r2SCAN gives Ga5In2As7 (R3m, rhombohedral) (remark: doubtful: the gap is so narrow that the bands may be inverted) a harmonic mean of the directional hole effective masses of 0.095 mₑ.
PBEsol gives NaLiNb2S4 (P-3m1) a lowest ω_opt(Γ) (< 0 if imaginary) of 57.16 cm-1, a direction-averaged optical dielectric constant of 11.44 and a directionally averaged long-wavelength refractive index of 3.383.
r2SCAN+rVV10 gives HgPb4Te5 (I4/mmm, tetragonal) (remark: doubtful: the average over energy may be far from the value at the Fermi level itself, and can even change the other way) a density of states within about 0.2 eV of the Fermi energy of 0.144 states/eV per atom.
LDA gives Zn2Rh4TiGe (P4/mmm, tetragonal) (+1% (001) biaxial strain) a density of states within about 0.2 eV of the Fermi energy of 0.339 states/eV per atom.
MACE-MPA-0 (machine-learned potential) predicts that CuY4O7 (C2/m, monoclinic) has a GH of 46.46 GPa, an E_VRH of 125.2 GPa, a Poisson's ratio (Voigt–Reuss–Hill average) of 0.347, a vL (polycrystal) of 5.999 km/s, a vt (polycrystal) of 2.900 km/s and an elastic Debye temperature θD of 409.5 K.
PBEsol gives SrMg2Ir4Si4 (I-42m) (at 5 GPa) a mean atomic volume of 17 Å³/atom.
PET-OMAD-S (machine-learned potential) predicts that YPS (Pnma) has a GH of 60.89 GPa, an E_VRH of 148.4 GPa, a Poisson's ratio (Voigt–Reuss–Hill average) of 0.219, a vL (polycrystal) of 6.166 km/s, a vt (polycrystal) of 3.700 km/s and an elastic Debye temperature θD of 457.4 K.
r2SCAN predicts that ZrGeSi4N8 (I-4, tetragonal) (remark: doubtful) has a harmonic mean of the directional hole effective masses of 1.967 mₑ.
r2SCAN predicts that PbFeBa2S6 (P4/mmm, tetragonal) has a magnetization M of 0.4 μB per atom.
PBEsol gives Ti4FeAl5 (P4/mmm) a density of states within about 0.2 eV of the Fermi energy of 0.923 states/eV per atom.
PET-MAD-S 1.6+D3(BJ) (machine-learned potential) predicts that ScBr2I (C2/m) (-2.4% biaxial strain in the (001) plane) has a mean atomic volume of 32 Å³/atom.
PBEsol gives Mg3La2LuN3O3 (C2/m) a formation enthalpy of -2.0 eV per atom.
HSE06 gives Al2NiCo3 (Cm, monoclinic) a density of states within about 0.2 eV of the Fermi energy of 0.251 states/eV per atom, a spin polarisation of the electronic states near the Fermi level of -13.53 % and a maximum atom-resolved spin moment of 1.794 μB.
r2SCAN gives K2SiAsP (Ima2, orthorhombic) (uniaxial strain ε = -2.4% along [001]) a ΔE vs. the undeformed cell of 1.850 meV atom⁻¹ and a uniaxial stress (tension positive) of -0.869 GPa.
MEAM (force field) gives Co6FeNi (Cmmm, orthorhombic) a GH of 81.48 GPa, an E_VRH of 215.5 GPa, a Poisson's ratio (Voigt–Reuss–Hill average) of 0.322, a vL (polycrystal) of 5.972 km/s, a vt (polycrystal) of 3.058 km/s and an elastic Debye temperature θD of 456.5 K.
PBEsol gives MgHg3S2Se2 (Cmm2, orthorhombic) a formation enthalpy of -0.5 eV per atom.
PBEsol+DMFT gives MgCoTi2 (F-43m, cubic) a max. long-lived d moment (PM state) of 0.878 μB, a largest instantaneous d-shell magnetic moment of 1.869 μB and a quasiparticle mass renormalization of 1.621.
r2SCAN gives Hg3BeS4 (P-43m, cubic) (+1.2% (001) biaxial strain) a ΔE vs. the undeformed cell of 1.238 meV atom⁻¹ and an avg. in-plane stress (+ = tension) of 0.756 GPa.
LDA predicts that Zr6CrAs2 (P-62m) (at 5 GPa) has a density of states within about 0.2 eV of the Fermi energy of 0.830 states/eV per atom.
BEEF-vdW gives Cd2FeHgTe4 (Pmm2) (+2.25% uniaxial strain along [010]) a maximum atom-resolved spin moment of 3.234 μB.
HSE06 gives LaCuSeSO8 (P3m1) a calculated minimum direct band gap of 2.360 eV.
PET-OMAD-S (machine-learned potential) predicts that ScGaIn4As6 (Pmm2, orthorhombic) has a GH of 19.59 GPa, an E_VRH of 52.57 GPa, a Poisson's ratio (Voigt–Reuss–Hill average) of 0.342, a vL (polycrystal) of 3.959 km/s, a vt (polycrystal) of 1.940 km/s and an elastic Debye temperature θD of 215.7 K.
SevenNet-l3i5 (machine-learned potential) predicts that AgCu4CoSn2 (Pmm2) (+2% biaxial strain in the (010) plane) has a mean atomic volume of 15 Å³/atom.
r2SCAN predicts that Mo3C (Pnma, orthorhombic) has a density of states within about 0.4 eV of the Fermi energy of 0.541 states/eV per atom.
r2SCAN predicts that In2ScS4 (Imma, orthorhombic) (shear strain of +1.5% between the [100] and [001] directions) has a nearest-neighbor distance averaged over all atoms of 2.571 Å, a smallest first-neighbour distance of sulfur of 2.539 Å and a longest S bond length in the first coordination shell of 2.678 Å.
HSE06 gives MgPtO3 (P6322) a calculated minimum direct band gap of 3.908 eV.
PET-MAD-S 1.6 (machine-learned potential) gives Sn2Ge11Si (R3m, rhombohedral) a GH of 30.64 GPa, an E_VRH of 77.93 GPa, a c11 of 98.80 GPa, a c12 of 34.74 GPa, a c13 of 32.85 GPa and a c33 of 114.8 GPa.
MS2 predicts that Hf2MgO5 (Cmcm, orthorhombic) has a harmonic mean of the directional hole effective masses of 1.038 mₑ and a median optical excitation energy of 9.515 eV.
r2SCAN predicts that double perovskite IrZnLa2O6 (under an applied pressure of 2.5 GPa) has a mean atomic volume of 12 Å³/atom.
r2SCAN predicts that Ba4SrCdN2Bi2 (Cmmm, orthorhombic) has an elastic Debye temperature θD of 228.7 K.
LDA gives Mo2InKO8 (P-3m1, trigonal) (with the lattice vectors of RbInMo2O8) a calculated minimum direct band gap of 4.021 eV.
HSE06 predicts that GeSbTe3 (P2_1/m, monoclinic) (remark: doubtful) has a density of states within about 0.2 eV of the Fermi energy of 0.410 states/eV per atom.